Computed values

With r²SCAN, we obtain for an O atom (bonded to 3 In and 1 Ga; 2.42 Å from the defect) at interstitial H (charge -1; as H on metal; nearest metals In at 1.7 Å, Ga at 2.4 Å, In at 2.6 Å, In at 3.1 Å and In at 3.2 Å) in amorphous-phase InGaZnO$_{4}$ (remark: not checked against measurements; a learned potential made the glass; usually not the lowest form at this charge; without the cell's charged background, about 0.2 eV higher per unit of positive charge; with the core hole its sign may differ) an O 1s BE shift (initial state only) vs. mean O BE of the defect-free film of -0.12 eV and an initial-state chemical shift of the O 1s XPS binding energy from the same atom's defect-free value of -0.13 eV.